Computed values

According to PBEsol + transition-state theory with r2SCAN vibrations, YSi (Cmcm) (Si-rich by 0.2 at.%) (remark: the same calculation in r2SCAN missed its lab check on diffusion in compounds; a lower path may exist) has a Arrhenius activation energy at 300 °C of the net-transport (not tracer) diffusivity of Y (along c) of 2.35 eV, a log10 of the net-transport (not tracer) diffusivity of Y in cm²/s at 100 °C (along c) of -37.3, a log10 of the net-transport (not tracer) diffusivity of Y in cm²/s at 300 °C (along c) of -26.2 and a log10 of the net-transport (not tracer) diffusivity of Y in cm²/s at 400 °C (along c) of -23.1.